HSE06 gives Sc2FeGa4Sn2 in I4/mmm an E_form of -0.30 eV atom⁻¹.

PBEsol+D3(BJ) gives monoclinic BaSiTe3 in #12 a computed direct band gap of 1.020 eV.

PBEsol predicts that monoclinic CsTiSe2 in #15 (under biaxial strain of -3% in the (100) plane) has a magnetic moment of 0.25 μB/atom.

HLE17 gives rhombohedral Pb2Zn2STe3 in #160 a computed band gap of 1.13 eV.

rev-vdW-DF2 gives tetragonal Bi2OS2 in #129 a mean atomic volume of 22.0 A^3/atom.

PBEsol gives cubic Tl2SnF6 in #225 a Hill-averaged shear modulus G_H of 5.87 GPa, a Hill Young's modulus E_H of 16.08 GPa, a c11 of 28.67 GPa, a c12 of 16.47 GPa and a c44 of 5.72 GPa.

PBEsol predicts that Ba2CaN2 in I4/mmm has a mean atomic volume of 25.0 A^3/atom.

PBEsol gives trigonal Zn3PrBi2 in #164 (under biaxial strain of +3.6% in the (0001) plane) a density of states N(E) averaged over approximately E_F ± 0.2 eV of 1.550 states/eV per atom, a spin polarisation in the vicinity of the Fermi level of 78.70 %, a largest local spin magnetic moment μ_spin of 2.124 Bohr magnetons, an E_strain of 19.64 meV/atom and a ⟨σ_∥⟩ (tension positive) of 3.700 GPa.